Computed values

compound & system & method & CN_eff(Mo) & mean bond length at Mo sites [Å] & CN_eff(Zr) & mean bond length at Zr sites [Å] & CN_eff(O) & mean bond length at O sites [Å] \\
\hline
P21/c-phase ZrO$_{2}$ doped with molybdenum (6.25% of cation sites), charge-balanced by cation vacancies (3.12% of cation sites) & zero external stress, random alloy modelled by one Zr$_{29}$Mo$_{2}$O$_{64}$ SQS & r2SCAN+rVV10 & 4.9 & 1.896 & 6.7 & 2.139 & 3.3 & 2.118 \\